Formula	Space group	Case	Functional	Result
double perovskite barium zinc tungstate	-	-	HSE	K$_{HSE06}$ 139 GPa; G$_{HSE06}$ 61 GPa; modulus of elasticity (HSE06) 160 GPa
tetragonal AgMg$_{2}$AlS$_{4}$ (silver magnesium aluminum sulfide)	I$\bar{4}$2m	-	TASK	calculated E$_{g}$,dir^TASK − E$_{g}$,fund^TASK 0.24 eV
orthorhombic Ba$_{4}$MgSi$_{2}$N$_{6}$	Fddd	-	HSE	calculated minimum direct band gap 2.71 eV; calculated energy gap including spin-orbit interaction 2.56 eV
tetragonal Tl$_{3}$BiCl$_{6}$ (thallium bismuth chloride)	P4$_{2}$/m	-	r2SCAN+rVV10	net magnetization 0.00 Bohr magnetons per atom
ZrIr2	Fd-3m	-	r2SCAN, harmonic	r2SCAN frequency of the lowest optical mode at Γ (negative values denote imaginary frequencies) -86 cm⁻¹; frequency of the top phonon branch at Γ at the r2SCAN level, ignoring LO-TO splitting 250 cm⁻¹; lowest phonon frequency at cell-doubling wave vectors from r2SCAN (negative values denote imaginary modes) -81 cm⁻¹; max. imag. phonon freq. (r2SCAN, listed as negative, 0 if none) -86 cm⁻¹; max. phonon freq. (r2SCAN) 250 cm⁻¹
monoclinic Hf$_{3}$ZrN$_{2}$ (hafnium zirconium nitride)	C2/m	dilute Pd solute	r²SCAN	Pd solution energy E$_{sol}$ 1.20 eV; E$_{sol}$(Pd) at the solubility limit 2.73 eV; Pd-induced volume change per dopant atom -3.0 Å³
HgZnO2	R-3m	temperature: 300	r²SCAN	maximum directional lattice thermal conductivity at room temperature from the Boltzmann transport equation with r2SCAN 11.09 W m⁻¹ K⁻¹; κ$_{L}$ (avg., isotopically pure, 300 K, r2SCAN-BTE) 8.06 W m⁻¹ K⁻¹; Γ$_{4ph}$/Γ$_{total}$ of heat-carrying phonons at room temperature (r2SCAN, BTE) 9.2 %; phonon MFP at 50% of cumulative κ$_{L}$ at room temperature from the Boltzmann transport equation with r2SCAN 24.3 nm; phononic thermal conductivity κ$_{ph}$ parallel to the crystallographic a axis at room temperature from the BTE at the r2SCAN level 6.44 W m⁻¹ K⁻¹; lattice thermal conductivity along the b axis at room temperature (BTE, r2SCAN) 6.44 W m⁻¹ K⁻¹
SrBi4Te7	P-3m1	-	HSE	calculated minimum direct band gap 0.80 eV; calculated energy gap including spin-orbit interaction 0.00 eV
YIr3B2	P6/mmm	-	LDA	formation enthalpy -0.70 eV per atom
tetragonal Ba-La-In compound Ba$_{3}$LaIn$_{4}$	P4/mmm	-	GGA-PBEsol	average volume per atom 34.6 A^3/atom
orthorhombic Li$_{2}$B$_{2}$Se$_{5}$	Cmcm	-	HSE	calculated minimum direct band gap 2.76 eV; calculated energy gap including spin-orbit interaction 2.76 eV
triclinic Bi$_{7}$V$_{8}$ReO$_{32}$ (bismuth vanadium rhenium oxide)	P1	-	HSEsol	average volume per atom 13.0 A^3/atom